compound	space group	system	functional	energy relative to the unstrained structure [meV per atom]	σ_shear [GPa]
Cs3RbPt2Cl12	P-4m2, No. 115	+4.5% shear, axes [001] and [100]	DFT (PBE)	1.103	0.244